magnesium platinum oxide (MgPt3O6) in Cmmm, orthorhombic
functional: DFT (r2SCAN)
cell volume per atom: 11.2 Å³/atom

cesium indium sulfide (CsInS3) in P21/c, monoclinic
functional: r²SCAN+rVV10
cell volume per atom: 30.9 Å³/atom